hexagonal NdRhSn (P6̄2m, No. 189) | r²SCAN | formation energy: -0.91 eV per atom
monoclinic BaCdPuO₅ (C2/c, No. 15) | r²SCAN | formation energy: -2.49 eV per atom